Simulation summary

According to DFT-HSE06, MoNa₂Te₄O₁₂ (C2/c) has a calculated least direct gap of 3.73 eV and a calculated band gap with spin-orbit coupling of 3.67 eV.
At the DFT-HSE06 level, La₂PbS₄ (I4̄2d) shows a calculated least direct gap of 3.07 eV and a calculated band gap with spin-orbit coupling of 2.54 eV.
At the DFT-HSE06 level, AgSr₄LiAs₂Se₂ (Pmmn) shows a calculated least direct gap of 1.52 eV, a calculated band gap with spin-orbit coupling of 1.44 eV, a density of 4.75 g/cm³ and an energy above competing phases of 4 meV/atom.
As measured, CuGa0.5Fe0.5O2 (alloy, delafossite, R-3m) has an optical gap of 3.4 eV (film, direct). According to DFT-HSE06, GaFeCu₂O₄ (P2/m) has a calculated least direct gap of 2.04 eV.
At the DFT-HSE06 level, Zn₂PCl (P3̄m1) shows a calculated least direct gap of 0.20 eV, a density of 3.50 g/cm³ and an energy above competing phases of 95 meV/atom.
According to HSE06+D3, CdLiNaSiTe₄ (I4̄) has a calculated least direct gap of 2.79 eV, a calculated band gap with spin-orbit coupling of 2.02 eV, a density of 4.70 g/cm³ and an energy above competing phases of 35 meV/atom.
At the DFT-HSE06 level, silver metagermanate (Ag₂GeO₃) (Pbcm) shows a calculated least direct gap of 1.63 eV.
According to DFT-HSE06, TaTe₂Cl₆ (P1̄) has a calculated least direct gap of 1.26 eV.
At the DFT-HSE06 level, TiZr₂N₄ (Pnma) shows a calculated least direct gap of 1.28 eV, a calculated band gap with spin-orbit coupling of 1.24 eV, a density of 6.06 g/cm³ and an energy above competing phases of 125 meV/atom.
According to DFT-PBEsol, YBe2F7 (Pa-3) has a calculated least direct gap of 7.78 eV.
According to DFT-HSE06, TlYMgS3 (Cmcm) has a calculated least direct gap of 3.23 eV and a calculated band gap with spin-orbit coupling of 2.98 eV.
According to DFT-HSE06, MgSc6C2O6 (Cmcm) has a calculated least direct gap of 1.15 eV.